First-principles data

Sr2BiNbO6 (Amm2) by DFT (LDA) -> computed smallest direct gap 1.288 eV
hcp tantalum by DFT (PBEsol) -> density of states within about 0.2 eV of the Fermi level 1.230 states/eV per atom, energy relative to the bcc structure 303.3 meV/atom
natisite-type lithium titanium silicate, +1.5% equibiaxial strain in (001), other strain components zero by HSEsol -> computed smallest direct gap 5.389 eV
Hf5MoC4 (P-3m1) by MACE-MPA-0 (machine-learned potential) -> lowest optical phonon at the zone centre (negative if imaginary) -33.28 cm⁻¹
LiBiSe3 (R-3c) by DFT (PBE) -> formation energy -0.24 eV/atom
LaScB2Se6 (R-3), keeping the LaScB2S6 lattice by SCAN -> hole mass (harmonic mean over directions) 0.458 m_e
Ga5AlAs6 (P3m1), +1.2% (0001) biaxial strain by HSE06@PBE -> computed smallest direct gap 1.119 eV
SrAsNO2 (P4/mmm) by MACE-MPA-0 (machine-learned potential) -> formation energy -1.18 eV/atom
ordered Zr0.5Ti4.5Ge3 (Amm2), under an applied pressure of 9 GPa by DFT (r2SCAN) -> density of states within about 0.4 eV of the Fermi level 0.614 states/eV per atom
tin disulfide, two-dimensional crystal, in-plane strain: +1.5%, biaxial by DFT (PBEsol) -> ionization energy 6.85 eV
Sc4C3N (Pm-3m) by MACE-MPA-0 (machine-learned potential) -> shear modulus (Hill average) 77.09 GPa, Young's modulus (Hill average) 198.3 GPa, elastic constant C11 280.8 GPa, elastic constant C12 91.37 GPa, elastic constant C44 67.17 GPa
ordered InP0.5As0.5 (P-4m2), -1% (100) biaxial strain by DFT (LDA) -> lattice constant c 5.870 Å, density 5.403 g/cm³, mean distance to the nearest neighbour 2.543 Å, shortest distance from In to its first shell of neighbours 2.526 Å, longest distance from In to its first shell of neighbours 2.591 Å, strain normal to the (100) plane 0.746 %
SnTeSe, two-dimensional crystal by DFT (r2SCAN) (remark: doubtful) -> work function 5.47 eV
CoNiGe4 (R-3m) by WC -> density of states within about 0.2 eV of the Fermi level 0.335 states/eV per atom
Pb2SnTiO6 (Pmm2) by DFT (PBE) -> formation energy -1.82 eV/atom
Ga5SbSe4Te5 (Cm) by MACE-MPA-0 (machine-learned potential) (remark: doubtful: it relaxed to a cell whose proportions differ from the given one's by over 8%) -> shear modulus (Hill average) 8.52 GPa, Young's modulus (Hill average) 22.06 GPa